Computed values

TlCdBr3 in Pnma, (010) surface, 4.1 Å film by N12 => electron affinity χ 2.79 eV
MgAgAs-type ErPtSb by PBEsol => electronic DOS in a window of about ±0.2 eV centered on the Fermi energy 2.680 states/eV per atom, mean Fermi speed 0.689 10⁵ m/s, near-E_F spin polarization -91.14 %, highest spin magnetic moment among all atomic sites 2.665 Bohr magnetons
BaAl2S4 (barium thioaluminate) in P4/nbm, tetragonal, (100) facet, film thickness 11.5 Å by HSE06 => mean nearest-neighbour distance 2.398 Å, geometric slab thickness excluding atomic radii 10.17 Å, closest atom–atom distance 2.244 Å
KGeF3 in P21/m, (100) surface, 13.5 Å film by r2SCAN+SOC => ionization energy 5.42 eV
silver rhodium chloride (Ag2RhCl6) in R-3, rhombohedral, neutral v_Rh, calculated in a cell of 36 atoms by HSE12s => electronic DOS in a window of about ±0.4 eV centered on the Fermi energy 0.419 states/eV per atom
I3NbTe in P2/c, monoclinic, ultrathin sheet, 1 monolayer by rev-vdW-DF2 => computed direct band gap 0.620 eV
MnFe2Co3 intermetallic in P4/mmm, tetragonal by MEAM (force field) => Voigt–Reuss–Hill shear modulus 66.75 GPa, VRH Young's modulus 180.2 GPa, second-order elastic constant C11 225.8 GPa, second-order elastic constant C12 192.1 GPa, second-order elastic constant C13 181.0 GPa, second-order elastic constant C33 244.0 GPa
YAgS2 in P2/m, (100) surface, 6.5 Å film by HSE06+BSE => binding energy of the lowest zero-momentum exciton 0.752 eV, lowest bright exciton energy 2.225 eV
BaMnP2Se8(10-10) slab in P-3, trigonal, film thickness 15.8 Å by r2SCAN => total magnetic moment per atom 0.25 μ_B/atom
Nb2Ni7 intermetallic in C2/m, monoclinic, (001) facet, film thickness 5.9 Å by rMS-RPBEl => E_vac − E_F 4.88 eV
Zr2AgS4 in I41/amd, neutral Zr vacancy, 28-atom cell, from the pure elements by optB88-vdW (remark: doubtful: it includes the strain energy of another functional's geometry) => energy of formation 3.50 eV
bismuth ruthenium aluminum oxide (BiRu2AlO6) in R3, rhombohedral, neutral v_Al, relative to the pure elements, supercell of 40 atoms by SevenNet-l3i5 (machine-learned potential) => energy of formation 5.06 eV
In4B4P2Sb5As in Fmm2 by MS-PBEl (remark: doubtful: it includes the strain energy of another functional's geometry) => E_f 0.25 eV per atom
tantalum niobium molybdenum phosphide (TaNbMoP3) in Cm, monoclinic by r2SCAN+SOC (remark: doubtful: it includes the strain energy of another functional's geometry) => E_f -0.92 eV per atom
Hg (elemental mercury) in P63/mmc, hexagonal by BEEF-vdW => computed energy of the lowest unoccupied state relative to the highest occupied state 0.000 eV
Al3In3P5Sb in Pm, monoclinic, Pb_In (next to 4 P), substituted fraction x = 1/6 by r2SCAN => length of lattice vector a 5.806 Å, cell length b 4.091 Å, cell parameter along the c axis 12.44 Å, avg. dopant–NN distance (4 neighbors) 2.742 Å, change in average atomic volume 1.821 %
Pt5Cu7 intermetallic in C2/m, monoclinic by r2SCAN+SOC (remark: doubtful: it includes the strain energy of another functional's geometry) => E_f -0.13 eV per atom
YSc2ZrSb2 in I4mm, neutral Zr vacancy, 30-atom cell, from the pure elements by r2SCAN => energy of formation 1.64 eV
AgSnBi intermetallic in R-3m, rhombohedral, (10-11) facet, film thickness 11.5 Å by r2SCAN+SOC => electronic DOS in a window of about ±0.2 eV centered on the Fermi energy 0.393 states/eV per atom
AsBa4Mg2O5 in P1, triclinic, intermediate pair by r2SCAN (remark: doubtful) => pair binding energy (negative = bound) -2.326 eV
niobium rhenium tungsten selenide (Nb2ReWSe8) in Cm, monoclinic by HSE06+D3(BJ) => computed E_g 0.00 eV
rosiaite-type manganese antimonate(11-20) slab, film thickness 10.4 Å by HSE12s => highest spin magnetic moment among all atomic sites 4.523 Bohr magnetons
Y3GaSi3 in Imm2, (010) surface, 10.4 Å film by PET-MAD-S 1.6 (machine-learned potential) => surface energy γ 1.52 J/m2
Ge4SSeSn4Te6 in Pm, monoclinic by r2SCAN => strong-absorption edge at α = 10 × 10⁴ cm⁻¹ 0.765 eV, reflectance R at λ = 589 nm 71.95 %, real part of the complex refractive index at 589 nm 4.353, extinction coefficient k at 589 nm 5.782, real part of the complex refractive index at 193 nm 1.227, extinction coefficient k at 193 nm 1.939